Task: estimate the DFT-r2SCAN result for interstitial Si in diamond cubic Si in Fd-3m (charge 0, Cs but nearly C2v symmetry) (remark: the structure may be metastable in r2SCAN).
Answer: average Si–Si bond length over 2 bonds to the defect Si in a 64-site supercell with one k-point 2.342 angstrom and total spin magnetic moment 0 μB